Crystal & Symmetry & Theory & DOS within ~0.2 eV of E$_F$ [states/eV per atom] & Mean Fermi speed [10⁵ m/s] \\
\hline
ZrTe$_2$ & P-3m1 & r²SCAN & 0.272 & 5.136 \\